First-principles data

transition-state theory on rev-vdW-DF2//r2SCAN+rVV10 (no better than guessing on published processes) run on amorphous MoO3 with 4.1 OH per nm² (a model of molybdenum's native oxide) versus amorphous SiO2 with 4.1 OH per nm², initial uptake of MoCl5 after the inhibitor 3-hexyne (100 Pa; a layer with a one-molecule gap in each cell wherever it stays), precursor at 10 Pa (remark: this method missed its lab check on sticking probabilities; first steps on ideal surfaces, not a film's selectivity; one patch of a glass that a learned potential made; the limits are for a further step that takes 1 s or no time; the slab has a lower form; this approach missed its lab check on selectivity; uptake on SiO2 may be too low; uptake on oxidised Mo is rough) finished: lower limit of log10 of the uptake rate on oxidised Mo over that on SiO2 (250 °C) = -1.5, lower limit of log10 of the uptake rate on oxidised Mo over that on SiO2 (400 °C) = -1.1, lower limit of log10 of the uptake rate on oxidised Mo over that on SiO2 (550 °C) = -0.9, upper limit of log10 of the uptake rate on oxidised Mo over that on SiO2 (250 °C) = 1.9, upper limit of log10 of the uptake rate on oxidised Mo over that on SiO2 (400 °C) = 2.2, upper limit of log10 of the uptake rate on oxidised Mo over that on SiO2 (550 °C) = 2.0